{"formula": "gas-phase reaction Si(NMe2)3(dmae) → Si(NMe2)3 + dmae", "case": "dmae: 2-dimethylaminoethoxo", "xc": "a collision-limit estimate on CCSD(T)//PBE0-D3(BJ)", "remark": "not checked against measurements", "log10 of an upper bound on the high-pressure rate constant in s⁻¹ at 200 °C": -34.9, "log10 of an upper bound on the high-pressure rate constant in s⁻¹ at 300 °C": -24.9, "log10 of an upper bound on the high-pressure rate constant in s⁻¹ at 400 °C": -18.0}
{"formula": "gas-phase reaction SiMe3(acac) → SiMe2(acac) + Me", "case": "acac: acetylacetonato", "xc": "a collision-limit estimate on CCSD(T)//PBE0-D3(BJ)", "remark": "not checked against measurements", "log10 of an upper bound on the high-pressure rate constant in s⁻¹ at 200 °C": -2.2, "log10 of an upper bound on the high-pressure rate constant in s⁻¹ at 300 °C": 1.3, "log10 of an upper bound on the high-pressure rate constant in s⁻¹ at 400 °C": 3.7}
{"formula": "gas-phase reaction GaH3(PH3) → GaH3 + PH3", "xc": "a collision-limit estimate on CCSD(T)//PBE0-D3(BJ)", "remark": "not checked against measurements", "log10 of an upper bound on the high-pressure rate constant in s⁻¹ at 200 °C": 11.0, "log10 of an upper bound on the high-pressure rate constant in s⁻¹ at 300 °C": 11.8, "log10 of an upper bound on the high-pressure rate constant in s⁻¹ at 400 °C": 12.4}
{"formula": "the gas-phase reaction Bi(NMe2)3 → Bi(NMe2)2 + NMe2", "xc": "a collision-limit estimate on ωB97M-V//PBE0-D3(BJ)", "remark": "not checked against measurements", "log10 of an upper bound on the high-pressure rate constant in s⁻¹ at 200 °C": -0.2, "log10 of an upper bound on the high-pressure rate constant in s⁻¹ at 300 °C": 3.4, "log10 of an upper bound on the high-pressure rate constant in s⁻¹ at 400 °C": 5.8}
{"formula": "gas-phase reaction InCl(OiPr)2 → In(OiPr)2 + Cl", "xc": "a collision-limit estimate on ωB97M-V//PBE0-D3(BJ)", "remark": "not checked against measurements", "log10 of an upper bound on the high-pressure rate constant in s⁻¹ at 200 °C": -24.8, "log10 of an upper bound on the high-pressure rate constant in s⁻¹ at 300 °C": -17.5, "log10 of an upper bound on the high-pressure rate constant in s⁻¹ at 400 °C": -12.4}
{"formula": "gas-phase reaction V(SMe)4 → V(SMe)3 + SMe", "xc": "a collision-limit estimate on ωB97M(2)//PBE0-D3(BJ)", "remark": "not checked against measurements", "log10 of an upper bound on the high-pressure rate constant in s⁻¹ at 200 °C": -12.7, "log10 of an upper bound on the high-pressure rate constant in s⁻¹ at 300 °C": -7.1, "log10 of an upper bound on the high-pressure rate constant in s⁻¹ at 400 °C": -3.1}
{"formula": "the gas-phase reaction Ru(triaz)3 → Ru(triaz)2 + triaz", "case": "triaz: 1,3-diisopropyltriazenido", "xc": "a collision-limit estimate on PBE0-D3(BJ)", "remark": "not checked against measurements", "log10 of an upper bound on the high-pressure rate constant in s⁻¹ at 200 °C": -8.3, "log10 of an upper bound on the high-pressure rate constant in s⁻¹ at 300 °C": -2.9, "log10 of an upper bound on the high-pressure rate constant in s⁻¹ at 400 °C": 1.0}
{"formula": "gas-phase reaction [Hf(SMe)4]2 → 2 Hf(SMe)4", "xc": "a collision-limit estimate on r2SCAN-D4//PBE0-D3(BJ)", "remark": "not checked against measurements", "log10 of an upper bound on the high-pressure rate constant in s⁻¹ at 200 °C": 3.9, "log10 of an upper bound on the high-pressure rate constant in s⁻¹ at 300 °C": 6.7, "log10 of an upper bound on the high-pressure rate constant in s⁻¹ at 400 °C": 8.6}
{"formula": "gas-phase reaction SiH2Cl2 → SiH2Cl + Cl", "xc": "a collision-limit estimate on CCSD(T)//PBE0-D3(BJ)", "remark": "not checked against measurements", "log10 of an upper bound on the high-pressure rate constant in s⁻¹ at 200 °C": -33.1, "log10 of an upper bound on the high-pressure rate constant in s⁻¹ at 300 °C": -24.4, "log10 of an upper bound on the high-pressure rate constant in s⁻¹ at 400 °C": -18.2}
{"formula": "gas-phase reaction YCp2(OEt) → YCp2 + OEt", "xc": "a collision-limit estimate on ωB97M(2)//PBE0-D3(BJ)", "remark": "not checked against measurements", "log10 of an upper bound on the high-pressure rate constant in s⁻¹ at 200 °C": -33.1, "log10 of an upper bound on the high-pressure rate constant in s⁻¹ at 300 °C": -23.9, "log10 of an upper bound on the high-pressure rate constant in s⁻¹ at 400 °C": -17.4}
{"formula": "gas-phase reaction CuH → Cu + H", "xc": "a collision-limit estimate on ωB97M-V//PBE0-D3(BJ)", "remark": "not checked against measurements", "log10 of an upper bound on the high-pressure rate constant in s⁻¹ at 200 °C": -15.2, "log10 of an upper bound on the high-pressure rate constant in s⁻¹ at 300 °C": -9.9, "log10 of an upper bound on the high-pressure rate constant in s⁻¹ at 400 °C": -6.2}
{"formula": "gas-phase reaction HfBr(NMe2)3 → HfBr(NMe2)2 + NMe2", "xc": "a collision-limit estimate on ωB97M(2)//PBE0-D3(BJ)", "remark": "not checked against measurements", "log10 of an upper bound on the high-pressure rate constant in s⁻¹ at 200 °C": -24.9, "log10 of an upper bound on the high-pressure rate constant in s⁻¹ at 300 °C": -17.0, "log10 of an upper bound on the high-pressure rate constant in s⁻¹ at 400 °C": -11.4}
{"formula": "gas-phase reaction AgCl(PMe3) → AgCl + PMe3", "xc": "a collision-limit estimate on CCSD(T)//PBE0-D3(BJ)", "remark": "not checked against measurements", "log10 of an upper bound on the high-pressure rate constant in s⁻¹ at 200 °C": -2.6, "log10 of an upper bound on the high-pressure rate constant in s⁻¹ at 300 °C": 1.0, "log10 of an upper bound on the high-pressure rate constant in s⁻¹ at 400 °C": 3.4}
{"formula": "the gas-phase reaction AlEt3(PH3) → AlEt3 + PH3", "xc": "a collision-limit estimate on r2SCAN-D4//PBE0-D3(BJ)", "remark": "not checked against measurements; at the collision or kT/h limit", "log10 of an upper bound on the high-pressure rate constant in s⁻¹ at 400 °C": 13.1}
{"formula": "gas-phase reaction RuI4 → RuI3 + I", "xc": "a collision-limit estimate on CCSD(T)//PBE0-D3(BJ)", "remark": "not checked against measurements; the program warned about an electronic state", "log10 of an upper bound on the high-pressure rate constant in s⁻¹ at 200 °C": -2.2, "log10 of an upper bound on the high-pressure rate constant in s⁻¹ at 300 °C": 1.4, "log10 of an upper bound on the high-pressure rate constant in s⁻¹ at 400 °C": 4.0}
{"formula": "gas-phase reaction TaCl2(OiPr)3 → TaCl2(OiPr)2 + OiPr", "xc": "a collision-limit estimate on ωB97M-V//PBE0-D3(BJ)", "remark": "not checked against measurements", "log10 of an upper bound on the high-pressure rate constant in s⁻¹ at 200 °C": -26.1, "log10 of an upper bound on the high-pressure rate constant in s⁻¹ at 300 °C": -17.9, "log10 of an upper bound on the high-pressure rate constant in s⁻¹ at 400 °C": -12.1}
{"formula": "gas-phase reaction Cu(MeCp) → Cu + MeCp", "xc": "a collision-limit estimate on r2SCAN-D4//PBE0-D3(BJ)", "remark": "not checked against measurements", "log10 of an upper bound on the high-pressure rate constant in s⁻¹ at 200 °C": -5.5, "log10 of an upper bound on the high-pressure rate constant in s⁻¹ at 300 °C": -1.6, "log10 of an upper bound on the high-pressure rate constant in s⁻¹ at 400 °C": 1.1}
{"formula": "gas-phase reaction [BH2I]2 → 2 BH2I", "xc": "a collision-limit estimate on ωB97M(2)//PBE0-D3(BJ)", "remark": "not checked against measurements", "log10 of an upper bound on the high-pressure rate constant in s⁻¹ at 200 °C": 6.7, "log10 of an upper bound on the high-pressure rate constant in s⁻¹ at 300 °C": 8.8, "log10 of an upper bound on the high-pressure rate constant in s⁻¹ at 400 °C": 10.2}
{"formula": "gas-phase reaction Zn(acac)2(NHMe2) → Zn(acac)2 + HNMe2", "case": "acac: acetylacetonato", "xc": "a collision-limit estimate on CCSD(T)//PBE0-D3(BJ)", "remark": "not checked against measurements", "log10 of an upper bound on the high-pressure rate constant in s⁻¹ at 200 °C": 10.9, "log10 of an upper bound on the high-pressure rate constant in s⁻¹ at 300 °C": 12.1, "log10 of an upper bound on the high-pressure rate constant in s⁻¹ at 400 °C": 12.9}
{"formula": "the gas-phase reaction WO → W + O", "xc": "a collision-limit estimate on CCSD(T)//PBE0-D3(BJ)", "remark": "not checked against measurements; spin-orbit coupling is treated only roughly; a ground state's spin is unsure", "log10 of an upper bound on the high-pressure rate constant in s⁻¹ at 200 °C": -62.1, "log10 of an upper bound on the high-pressure rate constant in s⁻¹ at 300 °C": -48.5, "log10 of an upper bound on the high-pressure rate constant in s⁻¹ at 400 °C": -38.9}
{"formula": "gas-phase reaction MnCp(CO)2(N2) → MnCp(CO)(N2) + CO", "xc": "a collision-limit estimate on PBE0-D3(BJ)", "remark": "not checked against measurements", "log10 of an upper bound on the high-pressure rate constant in s⁻¹ at 200 °C": 0.2, "log10 of an upper bound on the high-pressure rate constant in s⁻¹ at 300 °C": 3.5, "log10 of an upper bound on the high-pressure rate constant in s⁻¹ at 400 °C": 5.8}
{"formula": "gas-phase reaction WMeCl5 → WCl5 + Me", "xc": "a collision-limit estimate on CCSD(T)//PBE0-D3(BJ)", "remark": "not checked against measurements; spin-orbit coupling is treated only roughly", "log10 of an upper bound on the high-pressure rate constant in s⁻¹ at 200 °C": 7.2, "log10 of an upper bound on the high-pressure rate constant in s⁻¹ at 300 °C": 9.1, "log10 of an upper bound on the high-pressure rate constant in s⁻¹ at 400 °C": 10.3}
{"formula": "the gas-phase reaction VO(OH)3 → VO(OH)2 + OH", "xc": "a collision-limit estimate on r2SCAN-D4//PBE0-D3(BJ)", "remark": "not checked against measurements", "log10 of an upper bound on the high-pressure rate constant in s⁻¹ at 200 °C": -27.5, "log10 of an upper bound on the high-pressure rate constant in s⁻¹ at 300 °C": -19.5, "log10 of an upper bound on the high-pressure rate constant in s⁻¹ at 400 °C": -13.9}
{"formula": "gas-phase reaction As(nPr)3 → As(nPr)2 + nPr", "xc": "a collision-limit estimate on ωB97M-V//PBE0-D3(BJ)", "remark": "not checked against measurements", "log10 of an upper bound on the high-pressure rate constant in s⁻¹ at 200 °C": -8.2, "log10 of an upper bound on the high-pressure rate constant in s⁻¹ at 300 °C": -3.1, "log10 of an upper bound on the high-pressure rate constant in s⁻¹ at 400 °C": 0.5}